| formula | space group | case | functional | remark | result |
|---|---|---|---|---|---|
| Ni3Nb2O8 | C2/c | - | PBE+U | - | highest spin moment of any atom 1.790 μB |
| rhombohedral double perovskite BiBa2SbO6 | - | - | r²SCAN | doubtful: the cell is unstable against strain in DFT | stiffness matrix element C11 155.6 GPa; stiffness matrix element C12 158.5 GPa; stiffness matrix element C13 92.72 GPa; stiffness matrix element C33 194.9 GPa; stiffness matrix element C44 20.09 GPa |
| ordered CdS0.5Se0.5 | P3m1 | - | LDA | - | calculated direct band gap 0.467 eV |
| Ba2TiTaO6 | P4/mmm | on the lattice of Ba2HfTaO6 | PBE | - | average nearest-neighbour interatomic distance 2.216 angstrom; mean bond length between the Ti site and its 6 nearest neighbours 2.097 angstrom |
| BaAlBO3F2 | P-62c | +1.5% uniaxial strain along [0001], other dimensions held | PBEsol | doubtful | hole effective mass mh* harmonically averaged over directions 4.211 m_e |
| PbCoH3 | Cmcm | - | PBE | - | calculated energy gap 0.00 eV |
| WNbTiN3 | Pm | - | MACE-MPA-0 (machine-learned potential) | - | E_f -0.97 eV atom⁻¹ |
| ordered Sn0.25Ge0.25Si0.5O2 | P2/m | +3% uniaxial strain along [010] | HSE06@PBE | - | calculated direct band gap 3.794 eV |
| Ga6TeSe2S3 | - | nanosheet, +1.6% uniaxial strain along a shortest lattice vector | r²SCAN | - | electron effective mass 0.20 m_e |
| Mg3Sc | Pm-3m | on the lattice of ScIn3 | AM05 | doubtful | mean Fermi velocity ⟨vF⟩ 4.338 10⁵ m/s |
| ZrSiO4 | I-4m2 | - | PBE | doubtful | hole effective mass mh* harmonically averaged over directions 5.186 m_e |
| Ni2Co | P-3m1 | - | r²SCAN | - | N(E) within ~0.2 eV of EF 1.011 states/eV per atom; mean Fermi velocity ⟨vF⟩ 3.579 10⁵ m/s; spin polarisation near the Fermi level -72.90 %; highest spin moment of any atom 1.914 μB |